First-principles data

hybrid DFT (HSE06) gives ScAlO3 perovskite (Pnma) (temperature: 300, grain: 20) a lattice thermal conductivity along the c axis at 300 K (BTE, HSE06) of 11.76 W/(m·K).

hybrid DFT (HSE06) predicts that HfScBiSrO6 (Pc, monoclinic) (temperature: 300) has a lattice thermal conductivity along the c axis at 300 K (BTE, HSE06) of 1.80 W/(m·K).